Calculated properties

## V2N (space group P-31m), oxygen trapped by the vanadium vacancy, O with 5 V and 2 N neighbors
r2SCAN+rVV10 on rescaled r2SCAN geometries results
remark: not checked against measurements
binding energy of interstitial oxygen to the vacancy excluding ZPE (positive for attraction): 1.06 eV
Eb(O–vacancy) for interstitial O (positive = bound, incl. r²SCAN ZPE): 1.06 eV

## Mo2C (space group Pbcn), oxygen trapped by the molybdenum vacancy, O with 5 Mo and 2 C neighbors
r2SCAN results
remark: not checked against measurements; the lowest interstitial has a host atom off its site, which may take a high barrier to reach; in the undisturbed crystal it would dissolve less, bind to vacancies more strongly and perhaps move faster; a lower form may have been missed
binding energy of interstitial oxygen to the vacancy excluding ZPE (positive for attraction): 1.16 eV
binding energy Eb between the vacancy and the O interstitial (zero-point vibrations included, positive if binding is favourable): 1.19 eV